First-principles data

| Crystal | Case | Functional | Remark | Result |
|---|---|---|---|---|
| MoHF5 + H2 → MoH2F4 + HF (gas-phase protonolysis) | - | ωB97X-D3(BJ) | - | Mo-F distance (reacting bond in the first reactant) 1.83 Å; Mo-F Mayer bond order (reacting bond in the first reactant) 0.94; Hirshfeld charge on the Mo in the first reactant 1.06 e; H-H distance (reacting bond in the second reactant) 0.76 Å; H-H Mayer bond order (reacting bond in the second reactant) 1.00 |
| bare Pd(111) | C atom (in C2H5Zn; bonded to 3 H and C) of the adsorbed product of the step ZnEt2 → ZnEt* + Et*, coverage 0.95 per nm² | PBEsol ΔSCF on r2SCAN+rVV10 geometries | not checked against measurements; the product may have lower forms | core-level C 1s binding-energy shift (relative to C bonded to 3 H and C in gaseous ZnEt2, after adding the adsorbate-free surface's work function) -1.14 eV |
| bare beta-Si3N4(0001) | reaction SiCl3* → SiCl2* + Cl* (further dissociation; following Si2Cl6 → SiCl3* + SiCl3*; the grafted Si is bonded to one N of the surface; SiCl3 = trichlorosilyl), in-plane supercell area 1.50 nm² | ωB97M-V//r2SCAN+rVV10 | not checked against measurements; other bonds change too; the starting surface has a lower form | reaction energy -2.86 eV |
| first intermediate in the aqueous cleavage of the Si-N bond of Si(NHSiH3)2(OH)-NHSiH3 (a cluster model of silicon nitride) by HO2⁻ (keeping its O-O bond) | 3 further explicit waters, etchant at 1 mol/L, associative path; at this point: adduct | ωB97M-V/SMD//B3LYP-D4 | - | Si-N Wiberg bond order (bond to the leaving group) 0.67; intrinsic atomic orbital charge on the central Si 1.73 e; intrinsic atomic orbital charge on the leaving N -1.16 e |
| the reaction SiCl3N(C(CH3)(NCH3))(CH3)* → Me-amd* + SiCl3* on Sc/Si-terminated ScSi(010) (axes c < a < b) | Me-amd: N,N'-dimethylacetamidinate | RPBE//rev-vdW-DF2 | only an estimate, as no saddle converged; a reactant or product has no intact minimum | energy of the transition state relative to the gas-phase reactant -0.15 eV |
| an As dangling bond (backed by two Ga and one Al) with O in place of the As near the interface of Al2O3 on As-terminated GaAs(001) | 1.0 Å into the GaAs from interface 2, the lower As-terminated (001) face of GaAs against Al2O3 | HISS | one site in one model; shallow levels aren't counted | stable charge across the gap of GaAs 0.00 e |
| polar orthorhombic HfO2 doped with 3.12% Sr (cation-site basis) with both compensating (1.56%) and uncompensated (1.56%) vacancies on the O sites | stress-free, single Hf31SrO62 special quasirandom structure, collective polarization reversal through the nonpolar tetragonal intermediate | r2SCAN+rVV10 | the tetragonal structure is distorted | volume per cation site (at the transition state) 33.51 Å³; theoretical band gap (at the transition state) 1.89 eV |
| [Co(C2H2N3)(C2H3N3)(H2O)4]+ in aqueous media | octahedral, quartet, ligand bound by 2 ring N, protonated at ring N; ligand, in any protonation state: 1,2,4-triazole | B3LYP-D4/C-PCM with 12 explicit outer waters | - | mean bond length from Co to the ligand's ring N 2.120 Å; mean bond length from Co to water 2.169 Å; number of hydrogen bonds donated to the outer waters 8; number of hydrogen bonds accepted from the outer waters 6 |